Calculated properties

We ran r2SCAN+rVV10 on the reaction C4H10N* → C4H9* + HN* at a full inhibitor layer of butylamine (bound by BuNH2 → C4H10N* + ½ H2; 5.9 per nm²) on bare Mo(110) surface (slab cell with a surface area of 1.54 nm²) and found that its d_TS(N–C) of the bond cleaved in the reaction is 2.05 Å, its lower bound on the magnitude of the imaginary vibrational frequency at the transition state is 560 cm^-1 and its zero-point energy correction to the activation energy is -0.13 eV.

When the reaction NH3(g) + H* → NH2* + H2(g) (exchange with a surface group; the two bonds swap partners) at a surface C atom on H-covered (0001̄) face of 4H-SiC (lateral cell area of 0.98 nm²) is calculated with r2SCAN+rVV10, the R(N-C) in the transition-state geometry, new bond is 4.76 Å, the d(H–H) at the TS (bond formed) is 0.76 Å, the TS bond length of the N–H bond that is cleaved is 2.16 Å, the TS bond length of the C–H bond that is cleaved is 2.34 Å and the lower bound on the imaginary vibrational wavenumber of the transition state is 55 cm^-1.